Formula, Case, Theory, Remark, Fermi-referenced Mo 3d5/2 XPS binding energy calibrated to a single measured peak [eV], ΔEB(Mo 3d5/2) relative to the substrate line [eV]
bare Mo(110), "surface Mo atom (bonded to 10 Mo, and to Cl of the adsorbate; level with the adsorbate-free surface's top heavy atom; one of 4 alike) beside reacted BCl3 (split into BCl (on Mo) and 2 × Cl (on Mo)), coverage 0.89 per nm²", RPBE ΔSCF on r2SCAN+rVV10 geometries, "its lab check passed, but had no case like this; other products may be lower", 227.73, -0.16